First-principles data

When Sr3La3Al3Ti2ReO18 (space group P1) is calculated with DFT-HSE06, the computed minimum vertical gap between the valence and conduction bands is 2.09 eV, the mass per unit volume is 6.43 g cm⁻³ and the formation energy with respect to competing phases is 18 meV atom⁻¹. When Al2Ge2O7 (space group P-1) is calculated with DFT-HSE06, the computed minimum vertical gap between the valence and conduction bands is 5.53 eV. When Ni3IrO6 (space group R3) is calculated with DFT-HSE06, the computed minimum vertical gap between the valence and conduction bands is 1.24 eV, the mass per unit volume is 7.69 g cm⁻³ and the formation energy with respect to competing phases is 57 meV atom⁻¹. We ran DFT-r2SCAN on Sc3AlN4 (space group R-3m) and found that its computed minimum vertical gap between the valence and conduction bands is 1.91 eV.